Simulation summary

Within DFT (PBE), ordered W0.5Mo0.5O3 [P4/mmm] (at 3 GPa) is found to have a volume of 13.8 Å³ per atom.
ordered Ta0.25Nb0.75N [P-6m2] was studied in PET-MAD-S 1.6 (machine-learned potential), where its bulk modulus equals 246 GPa.
Within DFT-LDA, a two-dimensional crystal of BiSbSTe2 is found to have a calculated smallest direct gap of 1.150 eV.
Within DFT (PBEsol), GeSi5 [C2/m] (+1% uniaxial strain along [010]) is found to have a longest distance from Si to its first shell of neighbours of 2.409 Å and a mean transverse strain of -0.220 %.